{"formula": "a (10-12) grain boundary in Ru, second form, with C in hole 3 and C for its roomy atom", "xc": "r2SCAN", "segregation energy per defect [eV]": -0.12, "interfacial energy of the grain boundary [J m-2]": 1.36, "excess volume [Å]": 0.475, "GB resistance-area product (RA) [fΩ m²]": 0.818}
{"formula": "a Σ3(112) grain boundary in Cu with C in hole 1 and C in hole 2", "xc": "r2SCAN", "segregation energy per defect [eV]": -0.2, "interfacial energy of the grain boundary [J m-2]": 0.27, "excess volume [Å]": 0.642}
{"formula": "Σ = 13 (510) boundary in molybdenum with an atom missing from the crowded site", "xc": "r2SCAN", "segregation energy per defect [eV]": -2.94, "interfacial energy of the grain boundary [J m-2]": 2.01, "excess volume [Å]": 0.218, "GB resistance-area product (RA) [fΩ m²]": 0.585}
{"formula": "Σ5(310) grain boundary of Mo doped interstitially with S at site 1", "xc": "r2SCAN", "segregation energy per defect [eV]": -2.78, "interfacial energy of the grain boundary [J m-2]": -1.00, "excess volume [Å]": 0.795, "GB resistance-area product (RA) [fΩ m²]": 1.407}